DFT results

According to PET-MAD, the (110) surface of Zr5Te4 (I4/m) has an adsorption energy of intact N2 from a machine-learned potential, with geometries optimized by the same potential of -0.77 eV. According to PET-MAD, tetragonal Co8Al7 (123) (P4/m, #83) has an adsorption energy of intact N2 from a machine-learned potential, with geometries optimized by the same potential of -0.56 eV. According to PET-MAD, cubic MgFeIr2 (110) (Fm-3m, #225) has an adsorption energy of intact N2 from a machine-learned potential, with geometries optimized by the same potential of -0.69 eV.